Simulation summary

When Cu$_{2}$WV (#72) is calculated with r2SCAN, the largest atomic moment is 1.37 μB, the magnetisation is 0.00 T, the size of the spin polarisation at Fermi level is 0.00 % and the lead of parallel spins over the best other order is -66 meV per magnetic atom.
We ran r2SCAN on the (105) surface of Mn2Cu (I4/mmm) and found that its work function is 4.2 eV.
We ran r²SCAN+U on ScNiCaO$_{4}$ (#15) and found that its energy of formation is -2.5 eV per atom.
We ran r²SCAN+rVV10 on NiAgPS$_{4}$ (#12) and found that its largest atomic moment is 1.40 μB, its magnetisation is 0.00 T and its lead of parallel spins over the best other order is -18 meV per magnetic atom.
In experiments on V2O5 (Pmmn), the band gap is 2.24 eV (single crystal). We ran HSE06 on γ′-V$_{2}$O$_{5}$ and found that its calculated band gap is 3.0 eV.
When Al$_{2}$KSbO$_{6}$ (#139) is calculated with r2SCAN, the net moment is 0.0 μB per atom.
We ran r²SCAN+rVV10 on TiNiYS$_{5}$ (#143) and found that its volume is 20 Å³ per atom.
We ran r2SCAN on CdMn (#221) and found that its energy of formation is 0.1 eV per atom.
We ran r²SCAN+U+rVV10 on VCrF$_{7}$ (#14) and found that its energy of formation is -3.0 eV per atom.
When Mn$_{2}$PrSi$_{2}$ (#139) is calculated with r2SCAN (remark: 4f moments left out), the largest atomic moment is 3.46 μB, the magnetisation is 0.00 T, the size of the spin polarisation at Fermi level is 0.00 % and the lead of parallel spins over the best other order is -89 meV per magnetic atom.
When RhFe$_{3}$La$_{2}$Ge$_{4}$ (#115) (double counting: fixed, bands: r2scan, kelvin: 600) is calculated with r²SCAN+DMFT at 600 K with a fixed double counting, the magnetic ions' share of the states at the poorer edge of the gap by DMFT, taken as 0 if there is no gap or a wide band sets it is 0.00 %.
Experiment gives Fe3O4 (Fd-3m) a density of 5.2 g/cm³ (293 K) and a cohesive energy of 5 eV per atom (heat of atomization of crystalline solid). We ran r2SCAN on Fe$_{3}$O$_{4}$ (#166) and found that its density is 5.26 g/cm³, its cohesive energy is 5.26 eV/atom and its states at Fermi level is 0.31 per eV per atom.
We ran PBEsol+DMFT at 300 K with a fixed double counting, paramagnetic on Al$_{2}$CrMoGe$_{2}$ (#5) (double counting: fixed, bands: pbesol, kelvin: 300) and found that its paramagnet's gap by DMFT is 0.0 eV, its mass enhancement by DMFT is 3.36, its electronic heat capacity coefficient γ by DMFT, per formula unit is 54.6 mJ/(mol K²), its paramagnet's largest lasting local moment along one axis by DMFT is 1.39 μB and its largest instantaneous local moment along one axis by DMFT is 2.46 μB.
We ran r2SCAN on Fe$_{2}$CuTlSe$_{2}$S$_{2}$ (#119) and found that its bulk modulus is 54 GPa.
We ran r2SCAN on IrLa$_{2}$CaO$_{6}$ (#148) and found that its energy of formation is -2.8 eV per atom.
We ran r²SCAN+rVV10 on Nb$_{5}$Te$_{8}$ (#10) and found that its net moment is 0.0 μB per atom.
We ran r2SCAN on MoTi$_{2}$N$_{4}$ (#65) and found that its density is 5.56 g/cm³, its cohesive energy is 6.02 eV/atom and its states at Fermi level is 0.38 per eV per atom.
We ran r2SCAN on FeHSe$_{2}$ (#29) and found that its density is 5.33 g/cm³ and its cohesive energy is 3.04 eV/atom.
We ran r2SCAN on AgNi$_{2}$Y$_{6}$ (#71) and found that its net moment is 0.0 μB per atom.
When NbCa$_{3}$O$_{5}$ (#14) (ISPIN = 1) is calculated with r2SCAN, the volume is 13 Å³ per atom.
When Rh$_{3}$Fe$_{2}$Nb (#123) is calculated with r2SCAN (remark: the magnetic order is undecided), the largest atomic moment is 3.12 μB, the magnetisation is 0.80 T, the size of the spin polarisation at Fermi level is 29 % and the lead of parallel spins over the best other order is 0.0 meV per magnetic atom.
We ran r²SCAN+U+rVV10 on NbFeO$_{2}$F$_{4}$ (#4) and found that its volume is 13 Å³ per atom.
We ran r2SCAN on the (310) surface of Mg2Si5N8 (Cc) and found that its surface energy is 2.3 J/m².
When ZnGeO$_{2}$ (#29) is calculated with r2SCAN, the volume is 14 Å³ per atom.